A free-standing (10-10) nanofilm (thickness 0.84 nm) of MoP (molybdenum phosphide) in P-6m2, hexagonal (6 atomic layers, unlike faces with the top one P-terminated, with 9.7 F atoms/nm² adsorbed in an ordered layer on the top face, 300 K, current along [0001], by projection on atomic spheres) was studied in r²SCAN, where its share of the ballistic conductance (layer 6 from the top, Mo) equals 39.9 %.